We ran LDA on Rb2PdPtO4 [Amm2] and found that its electronic density of states near the Fermi level (within about 0.2 eV) is 0.772 states/eV per atom.
When ZrFeRhTl [#216] is calculated with WC, the electronic density of states near the Fermi level (within about 0.2 eV) is 0.326 states/eV per atom and the average Fermi velocity is 2.539 10⁵ m/s.